Computed values

When S diffusion along the Σ3 (112)[1-10] symmetric tilt grain boundary in fcc Ir is calculated with RPBE (remark: the same calculation in r2SCAN missed its lab check), the vacancy-mediated migration barrier of substitutional S on Ir sites along [1-10], as an S–vacancy pair is 1.60 eV, the vacancy-mediated migration barrier of substitutional S on Ir sites along [11-1], as an S–vacancy pair is 1.53 eV, the S interstitial(cy) migration barrier along [1-10] is 0.48 eV and the S interstitial(cy) migration barrier along [11-1] is 2.82 eV.

When a freestanding HfO2 membrane with (010) faces and 6 cation layers, derived from the centrosymmetric Pbcn polymorph (indices for (a, b, c) = (4.9, 5.7, 5.2) Å, 2 H2O(ads) per 25 Å² on each side) is calculated with one-shot HSE06 on r²SCAN+rVV10 orbitals and geometries (remark: this method missed its lab check; it may have no barrier to the lower form; sensitive to the arrangement of H; only metastable; the k-mesh can miss a band edge), the ionisation energy I from bulk Ev at the face with higher E_vac is 7.50 eV and the IE from the bulk valence band edge (lower-E_vac face) is 7.47 eV.